DFT results

HfTiAg4Al2 (P-6m2) (on the lattice of HfTiPd4Al2) was studied in DFT-PBEsol, where its computed band-gap energy equals 0.0 eV.